First-principles data

We ran DFT-r2SCAN on hydrogen at an interstitial site complexed with fluorine at an interstitial site in c-indium oxide (charge 0, C1 symmetry, local vibrational mode: the 4th highest of 6, mostly of atoms other than the defect's H and F) and found that its share of the mode's kinetic energy (on an O 2.44 Å from the defect's F) is 0.70, its share of the mode's kinetic energy (on a nearby O) is 0.09 and its share of the mode's kinetic energy (on the defect's F) is 0.07.

When an O atom (bonded to 2 In, 1 Ga and 1 Zn; 3.73 Å from the defect) at interstitial H (charge -1; as H on metal; nearest metals In at 1.8 Å, In at 2.0 Å, Ga at 2.1 Å, In at 2.6 Å and In at 3.5 Å) in a-In–Ga–Zn–O with cation ratio In:Ga:Zn = 4:2:3 is calculated with LAK on r²SCAN geometries (remark: such values missed their lab check; a learned potential made the glass; usually not the lowest form at this charge), the quadrupole coupling C_Q of ¹⁷O is 2.48 MHz.

When the gas-phase dissociative electron attachment e⁻ + GeF2Br → GeF2 + Br⁻ is calculated with CCSD(T)//ωB97X-D3(BJ) (remark: not checked against measurements), the thermochemical threshold energy at 0 K is -2.25 eV.

When gaseous Zr(NEtMe)2⁺ (doublet, rearranged, cation of: bis(ethylmethylamido)zirconium) is calculated with ωB97X-D3(BJ), the Hirshfeld charge on the Zr atom is 0.65 e and the Hirshfeld spin population on the Zr atom is 0.93.

When an In atom (bonded to 5 O; 3.98 Å from the defect) at an O vacancy holding one H (charge -1; as H on metal; the missing O was bonded to 2 In and 1 Zn; nearest metals Ga at 1.1 Å, Zn at 1.8 Å, Zn at 2.0 Å, In at 3.3 Å and Zn at 3.4 Å) in a-In–Ga–Zn–O with cation ratio In:Ga:Zn = 3:1:1 is calculated with DFT-r2SCAN (remark: not checked against measurements; a learned potential made the glass; it may ionize in a larger cell; metals trap two of the electrons, and in HSE06 such forms are almost never as stable as charge +1; without the cell's charged background, about 0.2 eV higher per unit of positive charge; with the core hole its sign may differ), the initial-state In 1s binding-energy shift (relative to its element's mean in the defect-free film) is 0.34 eV and the initial-state In 1s binding-energy shift (relative to the same atom without the defect) is 0.02 eV.

When the gas-phase dissociative ionization e⁻ + Si(CH2Ph)F3 → SiF3 + CH2Ph⁺ + 2 e⁻ is calculated with PBE0-D3(BJ)//ωB97X-D3(BJ) (remark: not checked against measurements), the thermochemical threshold energy at 0 K is 10.86 eV.

We ran B2GP-PLYP-D3(BJ)//ωB97X-D3(BJ) on the gas-phase dissociative ionization e⁻ + YCl2(NEtMe) → YCl(NEtMe)⁺ (rearranged) + Cl + 2 e⁻ (remark: not checked against measurements) and found that its thermochemical threshold energy at 0 K is 10.92 eV.

We ran RPBE on Ir5/Pt(111) (unreacted with the surface) (remark: the same calculation in r2SCAN+rVV10 missed its lab check) and found that its energy of the heaped or upright form less the flat-lying form is 0.14 eV.

When Au adatom on free-standing 1L 1H-TaS2 with one top-face S atom exchanged for O is calculated with RPBE on rev-vdW-DF2 geometries (remark: not checked against measurements), the barrier to pass through the sheet from where it lands (from above) is 2.89 eV and the barrier to pass through the sheet from where it lands (from below) is 2.97 eV.

We ran PBE0-D3(BJ)//ωB97X-D3(BJ) on the ionizing electron collision that splits a free MnI molecule to give I + Mn⁺ + 2e (remark: not checked against measurements; includes a large, rough spin-orbit shift) and found that its thermochemical threshold energy at 0 K is 9.65 eV.

We ran PBE0-D3(BJ) on r²SCAN+rVV10 geometries on the reaction P-O + HF → P-F + H-O of one molecule with one P-O bond in BPSG with an atomic ratio B:P:Si = 3:2:14 (modeled as Si28B6P4O75) (at one 1.56 Å bond picked as typical, with the attacked P bonded to 4 O, and the leaving O to 1 P and 1 Si at an angle of 151° to the bond) (remark: barely checked against measurements; the glass is a bond-switching model; other bonds change too; probably about 0.2 eV too low, to judge by coupled cluster on molecules; the highest of 3 saddles; the H passes by way of another atom; a higher saddle may lie on the way) and found that its transition-state energy (relative to the free gas and the empty glass) is 1.05 eV and its activation barrier (from the molecule's lowest state beside the bond) is 1.49 eV.

We ran DFT-HSE06 on a silicon dangling bond back-bonded to three silicon atoms near the interface of HfO2 with Si(001) (0.7 Å into the Si from interface 2, the lower (001) face of Si against HfO2, total charge +1, reaction: Si-H + H on an anion → bare Si + H2) (remark: one path at one site in one model; may include a change elsewhere in the stack; this method missed its lab check) and found that its forward barrier is 1.93 eV, its reverse barrier is 0.11 eV and its reaction energy (final less initial state) is 1.82 eV.

When Hf0.5Zr0.5O2 (polar orthorhombic Pca2₁) doped with Cr on 18.8% of the cation sublattice and charge-balanced by vacancies on 4.69% of O sites (stress-free, one quasi-random Hf13Zr13Cr6O61 cell, single domain, axis 1 the long one and 3 along the polarization as counted from fluorite) is calculated with DFT-HSE06 (remark: not checked against measurements), the elastic constant C11 is 230 GPa, the elastic constant C22 is 353 GPa, the elastic constant C33 is 312 GPa, the elastic constant C23 is 101 GPa, the elastic constant C13 is 45 GPa and the elastic constant C12 is 103 GPa.

We ran DFT (LDA) on Be-Zr co-doped wurtzite AlN with 16.7% Be and 16.7% Zr on the cation sites (stress-free, one quasi-random Al32Be8Zr8N48 cell) (remark: not checked against measurements) and found that its lattice constant a is 3.153 Å and its lattice constant c is 4.857 Å.

When a rutile TiO2 supercell (8 formula units) with 1 Ga and 1 Sb substituting for Ti atoms (lowest arrangement found, stress-free, space group Imm2, the ideal rutile cell's axes a ≤ b) is calculated with PBEsol on r²SCAN+rVV10 geometries (remark: not checked against measurements), the mean Born effective charge of Ti along a is 5.83 e, the mean Born effective charge of Ti along b is 5.83 e, the mean Born effective charge of Ti along c is 7.17 e, the mean Born effective charge of Sb along a is 5.84 e, the mean Born effective charge of Sb along b is 5.84 e and the mean Born effective charge of Sb along c is 5.28 e.

We ran HSE06 ΔSCF on r²SCAN+rVV10 geometries on a C atom (in a molecule with no bond to the surface; bonded to O and Mo; one of 6 alike) of intact adsorbed Mo(CO)6 on a-SiO2 (4.1 OH/nm²) (coverage 0.69 per nm²) (remark: not checked against measurements; one small patch, and a learned potential made the glass; the surface is metastable, as it has a lower form) and found that its core-level C 1s binding-energy shift (relative to C bonded to O and Mo in gaseous hexacarbonylmolybdenum) is -0.60 eV.

When ZrO2 (polar orthorhombic Pca2₁) doped with Ni on 3.12% of the cation sublattice and charge-balanced by vacancies on 1.56% of O sites (stress-free, one quasi-random Zr31NiO63 cell, single domain, axis 1 the long one and 3 along the polarization as counted from fluorite) is calculated with DFT-PBEsol (remark: not checked against measurements), the piezoelectric constant d33 is -2.1 pm/V, the piezoelectric constant d31 is -2.0 pm/V, the piezoelectric constant d32 is -3.0 pm/V, the piezoelectric constant d15 is -2.8 pm/V, the piezoelectric constant d24 is 9.8 pm/V and the piezoelectric constant d33,f of a clamped film (along c) is -3.81 pm/V.

When the band of the Si-H stretch of SiH2 bonded to Ge and Si (one mode per cell) at the reacting site after the step Si2H6(g) → Si2H5* + H* (at the two atoms of one dimer (bare Si and bare Ge)) on clean 2×1-reconstructed Si(001) surface (2.4 nm² cell) is calculated with rev-vdW-DF2 (remark: the product may have lower forms), the harmonic wavenumber is 2108 cm-1.

When Mo2/W(110) (lowest form found, unreacted with the surface) is calculated with r²SCAN+rVV10 (remark: this method missed its lab check), the binding energy per atom against isolated adatoms (positive if bound) is 0.07 eV, the energy to detach one atom as an isolated adatom is 0.15 eV, the energy per atom relative to the bulk metal is 0.67 eV and the binding energy per atom against free atoms (positive if bound) is 5.32 eV.

We ran r²SCAN+rVV10 on an unsupported (010) nanosheet comprising 6 cationic layers of orthorhombic Pca21-ZrO2 (polar axis c, with 2 HF taken up on each face per 27 Å² cell) (remark: not checked against measurements; sensitive to the arrangement of H; the k-mesh can miss a band edge) and found that its ionisation energy (face with the higher vacuum level) is 7.32 eV, its ionisation energy (face with the lower vacuum level) is 7.18 eV, its electron affinity (face with the higher vacuum level) is 2.76 eV, its electron affinity (face with the lower vacuum level) is 2.61 eV and its theoretical band gap (counting any surface states) is 4.56 eV.

When the gas-phase oxidative addition Mo(CO)5 + Si2H6 → Mo(SiH3)2(CO)5 is calculated with transition-state theory with Eckart tunneling on r²SCAN-D4//ωB97X-D3(BJ) (ωB97X-V for some structures) (remark: the same calculation in ωB97M-V missed its lab check on rates; overstated, as the saddle lies below the reactants; may be far slower at low pressure), the log10 of the rate constant in cm³ molecule⁻¹ s⁻¹ (100 °C, high-pressure limit) is -12.8, the log10 of the rate constant in cm³ molecule⁻¹ s⁻¹ (200 °C, high-pressure limit) is -13.1, the log10 of the rate constant in cm³ molecule⁻¹ s⁻¹ (300 °C, high-pressure limit) is -13.2 and the log10 of the rate constant in cm³ molecule⁻¹ s⁻¹ (400 °C, high-pressure limit) is -13.3.

When the reaction Hf(NMe2)4 → C8H23HfN4* + H* (by C-H scission; Hf(NMe2)4 = tetrakis(dimethylamido)hafnium) at a full inhibitor layer of butanoic acid (bound by nPrCOOH → C4H7O2* + ½ H2; 6.3 per nm²) on clean Ru(0001) (1.57 nm² cell, gas at 10 Pa) is calculated with transition-state theory on rev-vdW-DF2//r²SCAN+rVV10 (remark: not checked against measurements; from a constrained structure, not a true saddle; the final products' energy is unknown; the inhibitors move aside, over an unknown barrier; with estimated vibrations), the log10 of the net rate per site in s⁻¹, ignoring competing reactions (150 °C) is -90.5, the log10 of the net rate per site in s⁻¹, ignoring competing reactions (250 °C) is -74.5 and the log10 of the net rate per site in s⁻¹, ignoring competing reactions (350 °C) is -63.6.

We ran r²SCAN+rVV10 on trisilylamine adsorbed on bare amorphous InGaZnO4 (coverage 0.86 per nm², intact) (remark: not checked against measurements; one small patch, and a learned potential made the glass; at best metastable, as a reacted form is lower in r2SCAN+rVV10) and found that its adsorption energy (negative if bound) is -1.90 eV.

We ran HSE06 on r²SCAN+rVV10 geometries on In-Ta co-doped Pbcn Hf0.5Zr0.5O2 (6.25 cat.% In, 6.25 cat.% Ta) (stress-free, one quasi-random Hf14Zr14In2Ta2O64 cell) (remark: not checked against measurements) and found that its energy relative to the polar Pca21 phase is -2.8 meV per formula unit.